Simulation summary

1. WTa2N3 (space group R32): r2SCAN density of states within about 0.4 eV of the Fermi energy 0.314 states/eV per atom